Simulation summary

SbTe₅ (space group P2/m, No. 10)
functional: optB86b-vdW
net magnetization: 0.00 μ_B/atom

Mo2O5 (space group C2/c)
functional: r²SCAN
net magnetization: 0.00 μ_B/atom

NiMn₂O₆ (space group Pnnm, No. 58)
functional: r2SCAN+U
net magnetization: 0.00 μ_B/atom

YMnNiSi₂ (space group P4/nmm, No. 129)
functional: r²SCAN
net magnetization: 0.00 μ_B/atom